| crystal | symmetry | method | remark | result |
|---|---|---|---|---|
| RhBi<sub>4</sub>K<sub>5</sub>Se<sub>2</sub>S<sub>8</sub> | R-3m, No. 166 | r2SCAN+rVV10 | - | mass density 4.99 g/cm3; energy of cohesion 3.46 eV per atom |
| (10-13) Ga<sub>2</sub>Sr<sub>2</sub>Ge<sub>2</sub>O surface | P6<sub>3</sub>/mmc, No. 194 | r2SCAN+rVV10 | may be polar | E<sub>surf</sub> 1.21 J/m2 |